Calculated properties

Q: What does SCAN give for AgVO3 (silver metavanadate) [R-3]?
A: The ΔE_f is -1.85 eV atom⁻¹.

Q: What does DFT (r2SCAN) give for Zr2Ir3CuSi4 [P-4m2]?
A: The electronic density of states near the Fermi level (within about 0.2 eV) is 0.394 states/eV per atom, the shear modulus (VRH average) is 45.18 GPa, the Young's modulus (Voigt–Reuss–Hill average) is 126.1 GPa, the single-crystal elastic constant C11 is 252.1 GPa, the single-crystal elastic constant C12 is 144.8 GPa and the single-crystal elastic constant C13 is 197.4 GPa.

Q: What does r2SCAN+D3(BJ) give for Ca2CoO3Br [P4/nmm]?
A: The atomic volume is 14.5 Å3/atom.

Task: estimate the DFT (PBEsol) result for Pb5CdSeTe5 [P3m1] (-0.8% biaxial strain in the (0001) plane).
Answer: m_e* 0.16 m_0

Task: estimate the DFT (r2SCAN) result for alpha-Sr2CrO4.
Answer: net magnetic moment μ 0.29 μB per atom

Q: What does MACE-MPA-0 (machine-learned potential) give for Ca2RuO4 (dicalcium ruthenate) [I4/mmm]?
A: The ΔE_f is -2.21 eV atom⁻¹.

Task: estimate the HSE06+D3 result for C14H18Ag2Cl4N2 [C2/m] (-3% biaxial strain in the (001) plane).
Answer: calculated electronic band gap 1.39 eV

Task: estimate the DFT (LDA) result for Rh2Co [Cm] (spins 120° spiral).
Answer: highest spin moment of any atom 1.083 Bohr magnetons and energy relative to the state initialized with parallel spins 95.98 meV per Co atom

Q: What does SevenNet-0+D3(BJ) (machine-learned potential) give for H4GeNBr3 [R3] (remark: without LO-TO splitting)?
A: The ω_max(Γ) is 3262 cm⁻¹.

Q: What does SevenNet-l3i5 (machine-learned potential) give for CeZnPb [P6_3/mmc]?
A: The atomic volume is 25.4 Å3/atom.

Task: estimate the CHGNet 0.3.0 (machine-learned potential) result for C15 uranium dialuminide.
Answer: atomic volume 19.1 Å3/atom

Task: estimate the optB88-vdW result for LaPo (lanthanum polonide) [Fm-3m].
Answer: ΔE_f -1.30 eV atom⁻¹